Computed values

ZrSiC$_{2}$ [P3m1], biaxially strained by -2.4% in the (0001) plane / GGA-PBEsol / E(ε) − E(0) 11.05 meV/atom / half-trace of the in-plane stress tensor (compression negative) -5.739 GPa
MoZnB$_{4}$ [Immm] / LDA / density of states within about 0.2 eV of the Fermi energy 0.308 states/eV per atom
Mg$_{2}$CuInSe$_{4}$ [Cm] / HSE (remark: doubtful) / directionally averaged hole effective mass (harmonic mean) 0.451 m_e
AgCu$_{8}$ [I4/mmm], biaxially strained by +2.4% in the (001) plane / PET-OMAD-S (machine-learned potential) / E(ε) − E(0) 3.221 meV/atom / half-trace of the in-plane stress tensor (compression negative) 1.596 GPa
tetrachlorosilane (SiCl$_{4}$) [I$\bar{4}$3m] / PBEsol+D3(BJ) / theoretical direct band gap 5.617 eV
CaAuHg3 [I4mm] / SOGGA11 / density of states within about 0.2 eV of the Fermi energy 0.466 states/eV per atom
MgTe [F-43m], +2.4% uniaxial strain along [001] / r²SCAN (remark: without LO-TO splitting) / highest phonon wavenumber at q = 0 (without LO–TO splitting) 240 cm^-1 [observed: unstrained MgTe (phase not stated): zone-centre TO phonon 235 cm⁻¹ (300 K, Raman spectroscopy)]
SrLaAgAl [F$\bar{4}$3m], cell parameters taken from SrLaAgSn / WC / density of states within about 0.2 eV of the Fermi energy 0.771 states/eV per atom / mean carrier speed at the Fermi energy 3.841 10⁵ m/s